- Ti5TaAl2C4 (P-3m1), neutral Ta vacancy, 48-atom cell, from the pure elements: DFT-PBEsol formation enthalpy 6.32 eV
- ScTe (No. 129), Te_{i}⁰ center, Sc-rich limit, 32-atom supercell: optB88-vdW (remark: doubtful: it includes the strain energy of another functional's geometry) formation enthalpy 4.70 eV